a-InGaZnO4 (cooling rate 270 K/ps), O atom (bonded to 3 In and 1 Zn; 3.62 Å from the defect) at interstitial H (charge -1; as H on metal; nearest metals Ga at 1.8 Å, Zn at 1.8 Å, Zn at 2.0 Å, Ga at 2.7 Å and In at 3.5 Å); r2SCAN meta-GGA (remark: not checked against measurements; a learned potential made the glass; usually not the lowest form at this charge; without the cell's charged background, about 0.2 eV higher per unit of positive charge; with the core hole its sign may differ); initial-state O 1s binding energy relative to the average for oxygen in the defect-free film: 0.28 eV; defect-induced initial-state shift in the O 1s binding energy of the same atom: 0.34 eV
amorphous indium gallium oxide with an atomic In:Ga ratio of 1:2, O atom (bonded to 3 Ga; to 1 In and 2 Ga without the defect; 2.05 Å from the defect) at interstitial H (charge -1; as a hydroxyl; nearest metals In at 2.6 Å, In at 2.7 Å, Ga at 2.9 Å, Ga at 3.0 Å and Ga at 3.2 Å); r2SCAN meta-GGA (remark: not checked against measurements; a learned potential made the glass; metals trap two of the electrons, and in HSE06 such forms are almost never as stable as charge +1; includes a lasting rearrangement of the glass; without the cell's charged background, about 0.2 eV higher per unit of positive charge; with the core hole its sign may differ); initial-state O 1s binding energy relative to the average for oxygen in the defect-free film: -0.68 eV; defect-induced initial-state shift in the O 1s binding energy of the same atom: -0.29 eV
amorphous In-Ga-Zn oxide (In:Ga:Zn = 5:1:6), O atom (bonded to 2 In and 2 Zn; 2.80 Å from the defect) at an O vacancy holding one H (charge -1; as H on metal; the missing O was bonded to 1 In and 3 Zn; nearest metals Zn at 1.6 Å, Zn at 1.8 Å, In at 2.0 Å, Zn at 2.2 Å and Zn at 3.1 Å); r2SCAN meta-GGA (remark: not checked against measurements; a learned potential made the glass; it may ionize in a larger cell; metals trap two of the electrons, and in HSE06 such forms are almost never as stable as charge +1; without the cell's charged background, about 0.2 eV higher per unit of positive charge; with the core hole its sign may differ); initial-state O 1s binding energy relative to the average for oxygen in the defect-free film: 0.05 eV; defect-induced initial-state shift in the O 1s binding energy of the same atom: 0.41 eV
amorphous In-Ga-Zn oxide (In:Ga:Zn = 2:1:1), O atom (bonded to 3 In and 1 Zn; 2.69 Å from the defect) at an O vacancy holding two H (charge +2; as one H on metal and a hydroxyl; the missing O was bonded to 3 In and 1 Zn; nearest metals Zn at 1.8 Å, In at 2.1 Å, In at 2.4 Å, In at 2.4 Å and Ga at 3.8 Å); r2SCAN meta-GGA (remark: not checked against measurements; a learned potential made the glass; without the cell's charged background, about 0.2 eV higher per unit of positive charge; with the core hole its sign may differ); initial-state O 1s binding energy relative to the average for oxygen in the defect-free film: 0.39 eV; defect-induced initial-state shift in the O 1s binding energy of the same atom: 0.45 eV
Ga2O3 in the amorphous phase, O atom (bonded to 3 Ga; 2.70 Å from the defect) at an O vacancy (charge 0; the missing O was bonded to 3 Ga; nearest metals Ga at 1.3 Å, Ga at 1.8 Å, Ga at 1.9 Å, Ga at 3.2 Å and Ga at 3.4 Å); r2SCAN meta-GGA (remark: not checked against measurements; a learned potential made the glass; includes a lasting rearrangement of the glass; with the core hole its sign may differ); initial-state O 1s binding energy relative to the average for oxygen in the defect-free film: 0.36 eV; defect-induced initial-state shift in the O 1s binding energy of the same atom: 0.02 eV
In2O3 in the amorphous phase, O atom (bonded to 3 In; 2.41 Å from the defect) at an O vacancy (charge 0; the missing O was bonded to 4 In; nearest metals In at 1.8 Å, In at 2.2 Å, In at 2.9 Å, In at 3.0 Å and In at 3.1 Å); r2SCAN meta-GGA (remark: not checked against measurements; a learned potential made the glass; it may ionize in a larger cell; includes a lasting rearrangement of the glass; with the core hole its sign may differ); initial-state O 1s binding energy relative to the average for oxygen in the defect-free film: -0.07 eV; defect-induced initial-state shift in the O 1s binding energy of the same atom: 0.13 eV
amorphous indium zinc oxide with an atomic In:Zn ratio of 1:2, O atom (bonded to 1 In and 3 Zn; 3.14 Å from the defect) at interstitial H (charge +1; as a hydroxyl; nearest metals Zn at 2.3 Å, In at 2.6 Å, In at 2.8 Å, In at 2.9 Å and Zn at 3.2 Å); r2SCAN meta-GGA (remark: not checked against measurements; a learned potential made the glass; without the cell's charged background, about 0.2 eV higher per unit of positive charge; with the core hole its sign may differ); initial-state O 1s binding energy relative to the average for oxygen in the defect-free film: 0.39 eV; defect-induced initial-state shift in the O 1s binding energy of the same atom: 0.22 eV
amorphous indium gallium zinc oxide with an atomic ratio of In:Ga:Zn = 1:4:1, O atom (bonded to 3 Ga; 3.56 Å from the defect) at an O vacancy (charge 0; the missing O was bonded to 3 Ga; nearest metals Ga at 1.4 Å, Ga at 1.6 Å, Ga at 2.1 Å, Ga at 2.8 Å and Ga at 3.4 Å); r2SCAN meta-GGA (remark: not checked against measurements; a learned potential made the glass; with the core hole its sign may differ); initial-state O 1s binding energy relative to the average for oxygen in the defect-free film: 0.34 eV; defect-induced initial-state shift in the O 1s binding energy of the same atom: 0.14 eV
amorphous In-Ga oxide (In:Ga = 3:1), O atom (bonded to 3 In; 2.04 Å from the defect) at interstitial H (charge -1; as a hydroxyl; nearest metals In at 2.6 Å, In at 2.7 Å, In at 2.8 Å, In at 2.9 Å and In at 3.1 Å); r2SCAN meta-GGA (remark: not checked against measurements; a learned potential made the glass; it may ionize in a larger cell; metals trap two of the electrons, and in HSE06 such forms are almost never as stable as charge +1; without the cell's charged background, about 0.2 eV higher per unit of positive charge; with the core hole its sign may differ); initial-state O 1s binding energy relative to the average for oxygen in the defect-free film: 0.09 eV; defect-induced initial-state shift in the O 1s binding energy of the same atom: 0.20 eV
amorphous indium gallium zinc oxide with an atomic ratio of In:Ga:Zn = 3:1:1, O atom (bonded to 1 In, 1 Ga and 2 Zn; 3.22 Å from the defect) at an O vacancy (charge +2; the missing O was bonded to 2 In, 1 Ga and 1 Zn; nearest metals Zn at 2.1 Å, In at 2.4 Å, Ga at 2.5 Å, In at 2.7 Å and Zn at 3.3 Å); r2SCAN meta-GGA (remark: not checked against measurements; a learned potential made the glass; includes a lasting rearrangement of the glass; without the cell's charged background, about 0.2 eV higher per unit of positive charge; with the core hole its sign may differ); initial-state O 1s binding energy relative to the average for oxygen in the defect-free film: 0.98 eV; defect-induced initial-state shift in the O 1s binding energy of the same atom: 0.15 eV
amorphous indium zinc oxide with an atomic In:Zn ratio of 1:3, O atom (bonded to 3 In and 1 Zn; 2.95 Å from the defect) at an O vacancy holding two H (charge +2; as one H on metal and a hydroxyl; the missing O was bonded to 3 In and 1 Zn; nearest metals Zn at 2.1 Å, In at 2.1 Å, In at 2.2 Å, In at 2.7 Å and Zn at 2.8 Å); r2SCAN meta-GGA (remark: not checked against measurements; a learned potential made the glass; without the cell's charged background, about 0.2 eV higher per unit of positive charge; with the core hole its sign may differ); initial-state O 1s binding energy relative to the average for oxygen in the defect-free film: 0.14 eV; defect-induced initial-state shift in the O 1s binding energy of the same atom: 0.17 eV
amorphous indium gallium zinc oxide with an atomic ratio of In:Ga:Zn = 1:3:2, O atom (bonded to 1 In, 1 Ga and 1 Zn; 1.65 Å from the defect) at interstitial H (charge +1; as a hydroxyl; nearest metals Ga at 2.4 Å, In at 2.7 Å, In at 2.7 Å, Ga at 3.0 Å and Zn at 3.3 Å); r2SCAN meta-GGA (remark: not checked against measurements; a learned potential made the glass; without the cell's charged background, about 0.2 eV higher per unit of positive charge; with the core hole its sign may differ); initial-state O 1s binding energy relative to the average for oxygen in the defect-free film: -0.05 eV; defect-induced initial-state shift in the O 1s binding energy of the same atom: 0.61 eV
amorphous indium gallium zinc oxide with an atomic ratio of In:Ga:Zn = 1:1:2, O atom (neighbours Ga at 1.86 Å (which has 4 O), Zn at 1.91 Å (4 O), In at 2.13 Å (3 O); 3.41 Å from the defect) at an O vacancy (charge 0; the missing O was bonded to 1 In, 1 Ga and 2 Zn; nearest metals In at 1.5 Å, Zn at 2.2 Å, Zn at 2.3 Å, Ga at 2.7 Å and Zn at 3.5 Å); r2SCAN meta-GGA (remark: not checked against measurements; a learned potential made the glass; with the core hole its sign may differ); initial-state O 1s binding energy relative to the average for oxygen in the defect-free film: -0.32 eV; defect-induced initial-state shift in the O 1s binding energy of the same atom: -0.68 eV
amorphous indium gallium oxide with an atomic In:Ga ratio of 2:1, O atom (bonded to 3 In; 3.91 Å from the defect) at interstitial H (charge -1; as H on metal; nearest metals In at 1.8 Å, In at 2.2 Å, In at 2.5 Å, In at 3.0 Å and In at 3.2 Å); r2SCAN meta-GGA (remark: not checked against measurements; a learned potential made the glass; usually not the lowest form at this charge; includes a lasting rearrangement of the glass; without the cell's charged background, about 0.2 eV higher per unit of positive charge; with the core hole its sign may differ); initial-state O 1s binding energy relative to the average for oxygen in the defect-free film: 0.10 eV; defect-induced initial-state shift in the O 1s binding energy of the same atom: -0.20 eV
amorphous gallium zinc oxide with an atomic Ga:Zn ratio of 5:1, O atom (bonded to 3 Ga; 2.78 Å from the defect) at interstitial H (charge -1; as H on metal; nearest metals Ga at 1.7 Å, Ga at 2.0 Å, Ga at 2.5 Å, Zn at 2.9 Å and Ga at 3.1 Å); r2SCAN meta-GGA (remark: not checked against measurements; a learned potential made the glass; usually not the lowest form at this charge; without the cell's charged background, about 0.2 eV higher per unit of positive charge; with the core hole its sign may differ); initial-state O 1s binding energy relative to the average for oxygen in the defect-free film: 0.27 eV; defect-induced initial-state shift in the O 1s binding energy of the same atom: -0.39 eV
amorphous In-Ga-Zn oxide (In:Ga:Zn = 4:2:3), O atom (neighbours In at 2.16 Å (which has 5 O), In at 2.27 Å (5 O), In at 2.29 Å (6 O), In at 2.38 Å (6 O); 2.02 Å from the defect) at an O vacancy (charge +2; the missing O was bonded to 3 In and 1 Ga; nearest metals In at 2.0 Å, In at 2.4 Å, In at 2.7 Å, Ga at 2.9 Å and In at 3.2 Å); r2SCAN meta-GGA (remark: not checked against measurements; a learned potential made the glass; without the cell's charged background, about 0.2 eV higher per unit of positive charge; with the core hole its sign may differ); initial-state O 1s binding energy relative to the average for oxygen in the defect-free film: 0.42 eV; defect-induced initial-state shift in the O 1s binding energy of the same atom: 0.62 eV
amorphous indium gallium oxide with an atomic In:Ga ratio of 1:1, O atom (bonded to 2 In and 2 Ga; 2.76 Å from the defect) at an O vacancy (charge +2; the missing O was bonded to 2 In and 1 Ga; nearest metals In at 2.2 Å, In at 2.4 Å, Ga at 2.8 Å, Ga at 3.1 Å and Ga at 3.4 Å); r2SCAN meta-GGA (remark: not checked against measurements; a learned potential made the glass; includes a lasting rearrangement of the glass; without the cell's charged background, about 0.2 eV higher per unit of positive charge; with the core hole its sign may differ); initial-state O 1s binding energy relative to the average for oxygen in the defect-free film: 0.14 eV; defect-induced initial-state shift in the O 1s binding energy of the same atom: 0.32 eV
amorphous indium gallium zinc oxide with an atomic ratio of In:Ga:Zn = 1:1:4, O atom (neighbours Ga at 1.89 Å (which has 4 O), Zn at 2.03 Å (4 O), Ga at 2.15 Å (5 O), In at 2.17 Å (5 O)), melt-quench model no. 3, without defects; r2SCAN meta-GGA (remark: not checked against measurements; a learned potential made the glass); initial-state O 1s binding energy relative to the average for oxygen in the defect-free film: 0.27 eV